Calculations on Cr₈Ru (I4/mmm, tetragonal) with DFT (LDA) yield a density of states within about 0.2 eV of the Fermi level of 1.027 states/eV per atom.
With DFT-r2SCAN, we obtain for Mn₂CoPb (F-43m, cubic) (at the lattice parameters of Mn₂CoGe) a density of states within about 0.2 eV of the Fermi level of 0.844 states/eV per atom, a mean Fermi velocity of 2.869 10⁵ m/s, a spin polarisation near the Fermi level of -56.85 %, an elastic constant C11 of 173.0 GPa, an elastic constant C12 of 199.8 GPa and an elastic constant C44 of 99.50 GPa.
With rMS-RPBEl, we obtain for FeGaSn (Pmmm, orthorhombic) (remark: not the ground state; doubtful) a density of states within about 0.2 eV of the Fermi level of 0.733 states/eV per atom and a mean Fermi velocity of 4.185 10⁵ m/s.
Calculations on Sc2Y2GaSb5 (R-3m) with DFT-HSE06 yield a density of states within about 0.2 eV of the Fermi level of 0.377 states/eV per atom.
Calculations on Sc4S3 (Cmmm) with DFT-PBEsol yield a density of states within about 0.2 eV of the Fermi level of 0.461 states/eV per atom.
Calculations on Sr2Pd3ZnGe4 (P-4m2) with optB88-vdW yield a density of states within about 0.2 eV of the Fermi level of 0.476 states/eV per atom.
Calculations on Y₃SiN (Cmcm, orthorhombic) (+1% (001) biaxial strain) with SG4 yield a density of states within about 0.2 eV of the Fermi level of 0.913 states/eV per atom.
Calculations on CoPt₃Ni₃ (Imm2, orthorhombic) with r2SCAN-L yield a density of states within about 0.2 eV of the Fermi level of 1.078 states/eV per atom, a spin polarisation near the Fermi level of -64.81 % and a largest spin moment on one atom of 1.928 μB.
Calculations on In₇Te (Fm-3m, cubic) (uniaxial strain ∥ [111]: +1.6%) with r2SCAN+SOC (remark: doubtful: the k-mesh, or the interpolation on it, may be too coarse) yield a density of states within about 0.2 eV of the Fermi level of 0.360 states/eV per atom.
Calculations on SrAuAl2Ge (I4mm) (at 1 GPa) with LAK yield a density of states within about 0.2 eV of the Fermi level of 0.229 states/eV per atom.
Calculations on Cr₂Ni₂AgAu₃ (Fmmm, orthorhombic) (at the lattice parameters of Cr₂Pd₂AgAu₃) with rVV10 yield a density of states within about 0.2 eV of the Fermi level of 0.777 states/eV per atom, a spin polarisation near the Fermi level of 73.99 % and a largest spin moment on one atom of 3.550 μB.
Calculations on MnCdS₂ (P-4m2, tetragonal) (at the lattice parameters of MnCoS₂) with r2SCAN+rVV10 yield a density of states within about 0.2 eV of the Fermi level of 0.154 states/eV per atom, a mean Fermi velocity of 2.746 10⁵ m/s, a spin polarisation near the Fermi level of -23.42 % and a largest spin moment on one atom of 4.063 μB.
With WC, we obtain for Nb3Ru4Sn (R-3m) (remark: doubtful: the average over energy may be far from the value at the Fermi level itself, and can even change the other way) a density of states within about 0.2 eV of the Fermi level of 1.210 states/eV per atom.
With DFT-PBEsol, we obtain for SrAg₂Sn₂ (P4/nmm, tetragonal) (remark: doubtful) a density of states within about 0.2 eV of the Fermi level of 0.490 states/eV per atom.
With DFT-r2SCAN, we obtain for La₄WAs₂Te (P2/m, monoclinic) a density of states within about 0.2 eV of the Fermi level of 0.969 states/eV per atom, a shear modulus (Hill average) of 30.22 GPa, a Young's modulus (Hill average) of 78.05 GPa, a Poisson's ratio (Hill average) of 0.291, a longitudinal speed of sound in a polycrystal of 3.853 km/s and a transverse speed of sound in a polycrystal of 2.091 km/s.
Calculations on Sc3Au2Ag (P4/mmm) with DFT-PBEsol yield a density of states within about 0.2 eV of the Fermi level of 0.782 states/eV per atom, a shear modulus (Hill average) of 41.43 GPa, a Young's modulus (Hill average) of 110.2 GPa, an elastic constant C11 of 144.9 GPa, an elastic constant C12 of 90.96 GPa and an elastic constant C13 of 88.08 GPa.
With DFT-PBEsol, we obtain for Pd₄Al (I4/m, tetragonal) (at the lattice parameters of Ni₄Al) a density of states within about 0.2 eV of the Fermi level of 0.467 states/eV per atom.
Calculations on TaCoNiAl₅ (Pmm2, orthorhombic) with DFT-r2SCAN yield a density of states within about 0.2 eV of the Fermi level of 0.440 states/eV per atom, a shear modulus (Hill average) of 87.02 GPa, a Young's modulus (Hill average) of 219.1 GPa, a Poisson's ratio (Hill average) of 0.259, a longitudinal speed of sound in a polycrystal of 6.404 km/s and a transverse speed of sound in a polycrystal of 3.654 km/s.
With DFT (LDA), we obtain for SrRu₂Pb₂ (I4/mmm, tetragonal) (at the lattice parameters of SrRu₂Ge₂) a density of states within about 0.2 eV of the Fermi level of 0.562 states/eV per atom.
With optPBE-vdW, we obtain for ZnNi₅ (Cmmm, orthorhombic) a density of states within about 0.2 eV of the Fermi level of 1.227 states/eV per atom, a spin polarisation near the Fermi level of -55.58 % and a largest spin moment on one atom of 0.400 μB.
With r2SCAN+rVV10, we obtain for ZrCo5Al2 (R-3m) (remark: doubtful: the run may have ended in a false, metastable or unconverged electronic or spin state) a density of states within about 0.2 eV of the Fermi level of 0.627 states/eV per atom, a spin polarisation near the Fermi level of 4.99 % and a largest spin moment on one atom of 1.672 μB.
Calculations on Ti2V2C3 (C2/m) (-2.25% biaxial strain in the (001) plane) with DFT-PBEsol yield a density of states within about 0.2 eV of the Fermi level of 0.408 states/eV per atom, an energy relative to the unstrained cell of 16.85 meV/atom and a mean in-plane stress, positive in tension of -11.59 GPa.
Calculations on MgInSnBi (P4mm, tetragonal) with BLYP yield a density of states within about 0.2 eV of the Fermi level of 0.436 states/eV per atom and a mean Fermi velocity of 8.032 10⁵ m/s.
Calculations on NiGe (P213) with DFT (LDA) yield a density of states within about 0.2 eV of the Fermi level of 0.410 states/eV per atom.
Calculations on RbRuS₂ (C2/c, monoclinic) with DFT-PBEsol (remark: doubtful: the average over energy may be far from the value at the Fermi level itself, and can even change the other way) yield a density of states within about 0.2 eV of the Fermi level of 0.672 states/eV per atom.
With DFT-PBEsol, we obtain for Sc₃CoIn (P6₃/mmc, hexagonal) a density of states within about 0.2 eV of the Fermi level of 0.952 states/eV per atom.
Calculations on PbNiPt₂O₆ (Cmmm, orthorhombic) with DFT (LDA) yield a density of states within about 0.2 eV of the Fermi level of 0.531 states/eV per atom.
Calculations on GaAlNBi (Pmn2₁, orthorhombic) with r2SCAN+D3(BJ) yield a density of states within about 0.2 eV of the Fermi level of 0.281 states/eV per atom.
Calculations on CdPd5AlGa (I4mm) with AM05 yield a density of states within about 0.2 eV of the Fermi level of 0.348 states/eV per atom.
With DFT-r2SCAN, we obtain for BaAgSn₆ (P4/mmm, tetragonal) a density of states within about 0.2 eV of the Fermi level of 0.385 states/eV per atom.
Calculations on Pt4Te (P-421c) (on the lattice of Pt4Se) with DFT-HSE06 (remark: doubtful: the average over energy may be far from the value at the Fermi level itself, and can even change the other way) yield a density of states within about 0.2 eV of the Fermi level of 0.263 states/eV per atom.
With BLYP, we obtain for Ag2Cu7 (P-31m) a density of states within about 0.2 eV of the Fermi level of 0.278 states/eV per atom.